Computed values

Formula  Case  Method  Remark  Result
ring-C6 adsorbed on Mo(321)  ring-C6: a ring of bare carbon atoms  rev-vdW-DF2  -  nearest-neighbour C_ads–Mo_surf distance 2.17 Å; length of the longest C-C bond within the adsorbed species 1.51 Å
Mo(C₆H₆)₂ adsorbed at the bare (001) face of β-Mo₂N  coverage 0.69 × 10¹⁴ cm⁻², molecular state  r²SCAN+rVV10  partly dissociated, with a bond stretched by over 18%; the surface is metastable, as it has a lower form  shortest interfacial C-Mo bond, adsorbate C to substrate Mo 2.26 Å; shortest interfacial H-Mo bond, adsorbate H to substrate Mo 2.08 Å; shortest interfacial Mo-N bond, adsorbate Mo to substrate N 2.06 Å; maximum change in Mo–C bond length upon adsorption 0.953 Å; largest C-C bond length change upon adsorption 0.070 Å; maximum change in C–H bond length upon adsorption 0.059 Å
ring fragment cyclo[CH₂CH₂CH₂CHCH] adsorbed on the Si-terminated Mo₃Si(110) facet  -  rev-vdW-DF2  -  nearest-neighbour C_ads–Mo_surf distance 2.22 Å; nearest-neighbour C_ads–Si_surf distance 2.05 Å; length of the longest C-C bond within the adsorbed species 1.55 Å